cubic Bi4Pt3La3 (I-43d, #220), (001) biaxial strain, ε = +2%; PET-OMAD-S (machine-learned potential); E_strained − E_unstrained: 6.416 meV/atom; avg. in-plane stress (+ = tension): 1.935 GPa
monoclinic Sn4Cu3Ag9 (Pm, #6), (010) biaxial strain, ε = -4.5%; SevenNet-0 (machine-learned potential); E_strained − E_unstrained: 18.09 meV/atom; avg. in-plane stress (+ = tension): -4.185 GPa
α-Li3N, (0001) biaxial strain, ε = -1%; PBEsol; E_strained − E_unstrained: 1.104 meV/atom; avg. in-plane stress (+ = tension): -1.661 GPa
rhombohedral Al2Zn3S5Se (R3, #146), (0001) biaxial strain, ε = +3%; PET-OMat-S (machine-learned potential); E_strained − E_unstrained: 11.67 meV/atom; avg. in-plane stress (+ = tension): 2.652 GPa
orthorhombic ordered PbGe0.75Sn0.25 (Cmm2, #35), (100) biaxial strain, ε = +1%; r2SCAN (remark: doubtful); E_strained − E_unstrained: 1.103 meV/atom
Y5Cu4Ga (P4/mmm), +1.2% uniaxial strain along [001]; r2SCAN (remark: doubtful); E_strained − E_unstrained: 1.054 meV/atom
trigonal AgNiCo8 (P3m1, #156), (11-20) biaxial strain, ε = +3%; EAM (force field); E_strained − E_unstrained: 16.51 meV/atom; avg. in-plane stress (+ = tension): 7.456 GPa
orthorhombic Cr2IrSbO8 (Cmmm, #65), -1.5% uniaxial deformation along [001]; CHGNet 0.3.0 (machine-learned potential); E_strained − E_unstrained: 1.878 meV/atom; applied uniaxial stress (σ > 0 for tension): -3.531 GPa
HfNiGa (P-62m), +3% uniaxial strain along [0001]; PBEsol (remark: doubtful: the k-mesh, or the interpolation on it, may be too coarse); E_strained − E_unstrained: 4.308 meV/atom; applied uniaxial stress (σ > 0 for tension): 1.895 GPa
tetragonal Co2Rh2Y4BC (I4/mmm, #139), -0.5% uniaxial deformation along [001]; HSE06 (remark: doubtful); E_strained − E_unstrained: 0.396 meV/atom; applied uniaxial stress (σ > 0 for tension): -1.467 GPa
rhombohedral Sb4Te3 (R-3m, #166), under +1.8% shear between [11-20] and [0001]; HSE06; E_strained − E_unstrained: 0.872 meV/atom; τ_shear: 0.478 GPa
orthorhombic Fe3B (Pnma, #62), +1% uniaxial deformation along [001]; HSE06 (remark: doubtful); E_strained − E_unstrained: 0.818 meV/atom; applied uniaxial stress (σ > 0 for tension): 1.730 GPa
rhombohedral In2CdSiO6 (R3, #146), +3% uniaxial deformation along [0001]; PET-OMAD-S (machine-learned potential); E_strained − E_unstrained: 6.362 meV/atom; applied uniaxial stress (σ > 0 for tension): 5.998 GPa
brookite TiO2, (001) biaxial strain, ε = -0.75%; Buckingham (force field); E_strained − E_unstrained: 1.093 meV/atom; avg. in-plane stress (+ = tension): -2.221 GPa
monoclinic V2Zr2B3 (C2/m, #12), under biaxial strain of +2% in the (010) plane, other dimensions fixed; MACE-MPA-0 (machine-learned potential); E_strained − E_unstrained: 9.988 meV/atom; avg. in-plane stress (+ = tension): 5.608 GPa
trigonal TaTlCsCl6 (P3m1, #156), (0001) biaxial strain, ε = -3%; MACE-MPA-0 (machine-learned potential) (remark: doubtful: it relaxed to a cell whose proportions differ from the given one's by over 8%); E_strained − E_unstrained: 6.981 meV/atom; avg. in-plane stress (+ = tension): -1.143 GPa
σ-Ta2Al (P42/mnm), +3.6% biaxial strain in the (110) plane; EAM (force field); E_strained − E_unstrained: 30.35 meV/atom; avg. in-plane stress (+ = tension): 7.294 GPa
monoclinic Mg2Sr3P4 (C2/m, #12), (100) biaxial strain, ε = -1%; vdW-DF2; E_strained − E_unstrained: 1.776 meV/atom; avg. in-plane stress (+ = tension): -1.076 GPa
monoclinic HgPb2S2Cl2 (C2/m, #12), (001) biaxial strain, ε = +1%; SevenNet-l3i5 (machine-learned potential); E_strained − E_unstrained: 0.772 meV/atom; avg. in-plane stress (+ = tension): 0.375 GPa
monoclinic Ba6Se4S (C2/m, #12), (100) biaxial strain, ε = +1%; PET-OMat-S (machine-learned potential); E_strained − E_unstrained: 1.268 meV/atom; avg. in-plane stress (+ = tension): 0.506 GPa
Co5Al6 (Immm), -0.8% uniaxial strain along [100]; PET-OMat-S (machine-learned potential); E_strained − E_unstrained: 0.668 meV/atom; applied uniaxial stress (σ > 0 for tension): -2.166 GPa
trigonal Ga6TeSe2S3 (P3m1, #156), +1% uniaxial deformation along [1-100]; BEEF-vdW (remark: doubtful: the cells may differ in a second way, such as a distortion that only some of them made, so their differences needn't come from the stated change); E_strained − E_unstrained: 0.355 meV/atom
trigonal Zn2Au2Ca3Sb4 (P-3m1, #164), (0001) biaxial strain, ε = -2.4%; PET-MAD-S 1.6 (machine-learned potential); E_strained − E_unstrained: 13.38 meV/atom; avg. in-plane stress (+ = tension): -3.562 GPa
BaNiO3-type TiBaSe3, +2% uniaxial deformation along [0001], cell otherwise fixed; PET-OMAD-S (machine-learned potential); E_strained − E_unstrained: 2.782 meV/atom; applied uniaxial stress (σ > 0 for tension): 1.776 GPa